Computed values

| Formula | Symmetry | System | Functional | Remark | Result |
|---|---|---|---|---|---|
| lithium gallium selenide (LiGaSe₂) | No. 160 | ordered, space group Pm, 50% unlike pairs | revPBE+D3(BJ) | - | energy relative to the ordered R3m structure 0.000 meV atom⁻¹ |
| aluminum vanadium carbide (AlVC₂) | No. 156 | (0001)-plane biaxial strain: -1% | PET-OMat-S (machine-learned potential) | - | ΔE vs. the undeformed cell 2.766 meV atom⁻¹; avg. in-plane stress (+ = tension) -4.012 GPa |
| Li2InSn | Fm-3m | at 8 GPa | PBEsol | without LO-TO splitting | highest phonon wavenumber at q = 0 (without LO–TO splitting) 357 1/cm |
| ScLuAl2O6 | Pmma | at 6 GPa | PBEsol | - | hole effective mass (harmonic mean over directions) 1.200 mₑ |